DFT results

Task: estimate the DD-PBE0 on HSE06 geometries result for W on Hf's site in HfO2 (Pca21) (charge 0, spin 1, about C1 symmetry, nucleus: O with 1 W at 2.10 Å and 3 Hf at 2.15 to 2.25 Å, 2.1 Å from the atom with the most spin) (remark: the electron may be partly the host's own).
Answer: isotropic ¹⁷O hyperfine constant A_iso 1.03 MHz, axial component of the ¹⁷O hyperfine tensor, (A∥ − A_iso)/2 2.00 MHz, ¹⁷O NQCC 1.64 MHz and spin-up minus spin-down electron count in the atom's Voronoi cell 0.063 electrons

Task: estimate the DD-PBE0 on HSE06 geometries result for the (W_Hf + O_i) complex in HfZrO4 (HZO) (Pc) (polar orthorhombic phase, Hf and Zr in alternate (001) planes, charge +1, spin 1/2, about C1 symmetry, nucleus: O with 1 W at 1.91 Å, 1 O at 1.97 Å, 1 Hf at 2.18 Å and 1 Zr at 2.46 Å, part of the defect, 1.97 Å from the atom with the most spin) (remark: this charge is never the stable one).
Answer: isotropic ¹⁷O hyperfine constant A_iso -65.8 MHz, axial component of the ¹⁷O hyperfine tensor, (A∥ − A_iso)/2 -59.9 MHz and spin-up minus spin-down electron count in the atom's Voronoi cell 0.359 electrons